Calculated properties

Within r2SCAN+rVV10, polar orthorhombic ZrO2 (space group 29) with cation-site Sr at 3.12% and compensating O vacancies on 1.56% of the O sublattice ((111) film, 0% biaxial strain, Zr31SrO63 SQS cell, homogeneous polarization switching via Pbcm with O crossing the cation planes) (remark: this method missed its lab check; real films switch at far lower fields) is found to have an intrinsic coercive field from the maximum slope of the switching path, forward of 15.7 MV/cm and an Ec (intrinsic, max. path slope, backward) of 14.4 MV/cm.
Within PBEsol, Ni on Al's site paired with one Al vacancy in Ni5Al3 (Cmmm) (with the a axis shorter than b) (remark: the same calculation in r2SCAN missed its lab check on diffusion in compounds; a lower form of the defect may exist) is found to have an effective defect formation energy in the stoichiometric compound at 300 °C of 1.99 eV.
Within r2SCAN+rVV10 on rev-vdW-DF2 geometries, one Pt atom on free-standing monolayer 1H-TaS2 with one Ta vacancy (remark: not checked against measurements; leaving the opening costs more; noisy, as this method makes the sheet falsely magnetic) is found to have a ΔE‡ for passage through the sheet, relative to the landing site of 0.16 eV and a through-plane migration barrier across the sheet from the deepest site of 0.32 eV.
Within transition-state theory on r2SCAN-D4//PBE0-D3(BJ), the gas-phase reaction TiCp2Me2 + HF → TiCpMe2F + CpH (remark: not checked against measurements; the barrier from the reactants' complex may be much higher) is found to have a decadic logarithm of the rate per molecule (s⁻¹) at T = 200 °C with 100 Pa of the co-reactant of -2.2, a decadic logarithm of the rate per molecule (s⁻¹) at T = 300 °C with 100 Pa of the co-reactant of -1.3 and a decadic logarithm of the rate per molecule (s⁻¹) at T = 400 °C with 100 Pa of the co-reactant of -0.6.
A Ni(Si) center in hexagonal VSi2 (vanadium disilicide) (P6222) was studied in r²SCAN, where its defect relaxation volume (243-site supercell) equals 0.0 Å³, its shortest defect–Si distance equals 2.37 Å and its net atomic charge of the Ni defect atom from Bader analysis equals -0.52 e.
Within optB88-vdW//rev-vdW-DF2, adsorbed MoOCl4 on tetragonal MoSi2(112) (Si termination, Si precoverage 16.9 nm⁻²) (simulation cell of 1.24 nm² in the surface plane) (remark: the same calculation in rev-vdW-DF2 missed its lab check on clean surfaces; the surface itself rearranges; the layer rearranges into a lower form than its reference; the layer has a lower arrangement that the search missed) is found to have an adsorption energy, with more negative values meaning stronger binding of -2.89 eV.
An O atom (bonded to 3 Hf at 1.97 to 2.17 Å; 2.1 Å from the defect's centre; 2.2 Å into the amorphous HfO2 from the interface) at an O vacancy (charge 0; 4.1 Å into the amorphous HfO2 from the interface) in a stack of a-HfO2-coated a-Al2O3 was studied in HSE06 (remark: one small model of the interface), where its q_IAO(O) in the ground state equals -0.70 e.
The reaction Y* + F* + CH4(g) → Y(CH3)* + HF(g) at a top Y atom (originally bonded to 3 O and 3 F) on Y2O3(111) (bixbyite, Ia-3, fluorinated surface, 3.1 F/nm²) (lateral cell area of 1.94 nm²) was studied in rev-vdW-DF2//r2SCAN+rVV10 (remark: not checked against measurements), where its reaction energy of ligand uptake equals 2.98 eV.
CH4(a) → CH3(a) + H(a) on the Pt(111) facet was studied in rev-vdW-DF2 (remark: this method missed its lab check), where its activation energy (Ea) relative to the adsorbed reactant state equals 0.66 eV and its transition-state energy referenced to the vapour-phase reactant equals 0.51 eV.
the reaction CHOH* → COH* + H* on N/Ti-terminated TiN(100) was studied in RPBE//rev-vdW-DF2, where its activation energy (Ea) relative to the adsorbed reactant state equals 1.22 eV.
Within ωB97M-V//ωB97X-D3(BJ), gaseous FeCl2 (name: iron dichloride) (remark: not checked against measurements) is found to have an ionization energy without geometry relaxation of 10.54 eV, an IE_ad of 10.37 eV, an EA_v of 2.09 eV, an adiabatic electron affinity (AEA) of 2.13 eV and a vertical detachment energy of the anion of 2.18 eV.
Within PBE0-D3(BJ)/SMD//B3LYP-D4, Si-Si bond scission (Si cluster model: SiH(SiH3)2-SiH3, etchant: aqueous HO2⁻, O-O bond unbroken) (explicit solvation by 3 further H2O, 1 mol dm⁻³ etchant, by an associative mechanism) (remark: this method missed its lab check) is found to have a maximum Gibbs energy rise from the reactants or any minimum to a later transition state at 25 °C of 83.2 kJ/mol and a log10 of the reaction rate per bond in 1/s from the Eyring equation at 25 °C with 1 M etchant of -1.8.
The reaction Ru(tmm)(CO)3 → Ru(tmm)(CO)2* + CO (Ru(tmm)(CO)3 = tricarbonyl(trimethylenemethane)ruthenium) at a full inhibitor layer of acetylacetone (enol) (bound by Hacac + NH2* → C5H7O2* + NH3; 3.4 per nm²), less one molecule per cell, on amorphous Si3N4 with 4.3 NH2 and 4.3 NH per nm² (1.16 nm² cell) was studied in optB88-vdW//r2SCAN+rVV10 (remark: not checked against measurements; its edge-sharing tetrahedra may be unusually reactive; one patch of a glass that a learned potential made; the slab has a lower form), where its reaction energy with the products still adsorbed, referenced to the separated reactants equals 0.93 eV and its ΔEr for non-interacting reactants going to non-interacting products equals 1.18 eV.
Within scalar-relativistic LDA, a free pair of neutral scandium and arsenic atoms (for the lowest-energy unrestricted determinant found) (remark: unlike r2SCAN's) is found to have a Nα − Nβ at R = 1.3 Å of 0.00.
SiClF adsorbed on the Si-terminated NbSi2(10-12) surface was studied in rev-vdW-DF2 (remark: this method missed its lab check), where its formation energy with HF(g), SiH4(g), HCl(g) and H2(g) as reference species equals -2.55 eV.
Within r2SCAN+rVV10, an isolated slab of 2 cation layers cleaved from bulk Fm-3m fluorite CeO2 parallel to (111) (clean slab) (remark: the same calculation in HSE06 missed its lab check; the k-mesh can miss a band edge) is found to have a bulk-referenced ionization potential (average of the two surfaces) of 6.65 eV.
Within r2SCAN+rVV10, Mo(CO)6 adsorbed on a full inhibitor layer of HCOOH (bound by HCOOH + OH* → CHO2* + H2O; 4.5 per nm²) on amorphous Al2O3 with 7.2 OH/nm² (lateral cell area: 1.11 nm²) (remark: one patch of a glass that a learned potential made; the slab has a lower form) is found to have a shortest O–C distance between the molecule and an inhibitor (O in the molecule, C in the inhibitor) of 2.89 Å, a z(Mo, precursor) − z(top heavy atom, undisturbed layer) of 1.1 Å and a q_Bader of the adsorbed molecule of -0.02 e.
the aqueous equilibrium [TaOF3(OH)(H2O)]⁻ + HF ⇌ [TaF4(OH)2]⁻ + H2O was studied in ωB97M-V/SMD//B3LYP-D4 with 12 explicit outer waters (remark: not checked against measurements, and ωB97M-V/SMD's mean absolute error on binding constants is 1.8 log units), where its log K at 25 °C equals 4.2 and its ΔrG° at 25 °C equals -23.9 kJ/mol.
Within RPBE, a single Ru adatom at a type-A step edge (square microfacet) of Ru(0001) with every third edge atom replaced by Sb (remark: the same calculation in r2SCAN+rVV10 missed its lab check on metal adatoms; the adatom is metastable, as it's lower once it enters or rearranges the surface; functionals disagree on its spin; the added element's arrangement is assumed) is found to have an E_ads(step foot) relative to the gas-phase atom (negative = exothermic) of -5.646 eV.
Within transition-state theory with Eckart tunneling on PW6B95-D3(BJ)//ωB97X-D3(BJ), the gas-phase silylation Al(CH3CH(CH3)O)(CH3)2 + SiH4 → Al(SiH3)(CH3)2 + CH3CH(CH3)OH (remark: not checked against measurements) is found to have a log10 rate constant (cm3 molecule-1 s-1, 100 °C, high-P limit) of -30.6, a log10 rate constant (cm3 molecule-1 s-1, 200 °C, high-P limit) of -27.0, a log10 rate constant (cm3 molecule-1 s-1, 300 °C, high-P limit) of -24.5 and a log10 rate constant (cm3 molecule-1 s-1, 400 °C, high-P limit) of -22.8.
Within PBEsol ΔSCF on r2SCAN+rVV10 geometries, an S atom (bonded to H and C, and to Ir of the surface) of intact adsorbed MeSH on adsorbate-free Ir (111) facet (θ = 0.98 nm⁻²) (remark: not checked against measurements) is found to have a core-level S 2p3/2 binding-energy shift (relative to S bonded to H and C in gaseous MeSH, after adding the adsorbate-free surface's work function) of -0.19 eV.
an adlayer of Me-amd on Al/Ni-terminated NiAl(110) (1.64 nm² cell, Me-amd: N,N'-dimethylacetamidinate) was studied in rev-vdW-DF2, where its work function at a coverage of 2.4 per nm² equals 2.75 eV, its Δq_Bader per adsorbate (mean, negative for electron gain) at 2.4 nm⁻² equals -0.94 e, its work function at a coverage of 3.0 per nm² equals 2.57 eV, its Δq_Bader per adsorbate (mean, negative for electron gain) at 3.0 nm⁻² equals -0.88 e, its work function at a coverage of 3.7 per nm² equals 2.36 eV and its Δq_Bader per adsorbate (mean, negative for electron gain) at 3.7 nm⁻² equals -0.89 e.
Within a collision-limit estimate on CCSD(T)//PBE0-D3(BJ), the gas-phase reaction [Mg(OEt)2]2 → 2 Mg(OEt)2 (remark: not checked against measurements) is found to have an upper-bound log10 k(p→∞) at 200 °C, with k in s⁻¹ of -11.9, an upper-bound log10 k(p→∞) at 300 °C, with k in s⁻¹ of -6.4 and an upper-bound log10 k(p→∞) at 400 °C, with k in s⁻¹ of -2.5.
Within HSE06, an N vacancy near the interface of Si3N4 on the polar faces of GaN (5.5 Å deep in a-Si3N4 on Ga-face GaN (0001), interface 1, 3 Si neighbours, Fermi level at the GaN valence-band maximum, chemical potential from the N2 molecule) (remark: one site in one model; the defect moves or rebonds away from this site; not checked against measurements) is found to have an E_form(q = 0) of 2.79 eV.